crystal & symmetry & system & method & remark & result \\
\hline
rutile tin dioxide & P4$_2$/mnm, #136 & Hg$_{\mathrm{Sn}}$ center, charge state 0, spin S = 1, roughly D2h local symmetry & HSE06 & - & total net spin on mercury atoms 0.44 electrons; total net spin on oxygen atoms 1.57 electrons; total net spin on tin atoms -0.01 electrons \\
quartz (silica) & P3$_2$21, #154 & Hg$_{\mathrm{Si}}$ center, q = +1, S = 3/2, approximately C1 symmetry & DD-PBE0 on HSE06 geometries & a lower, rearranged state exists; the ground state is unsure & total net spin on mercury atoms 0.06 electrons; total net spin on oxygen atoms 2.96 electrons; total net spin on silicon atoms -0.02 electrons \\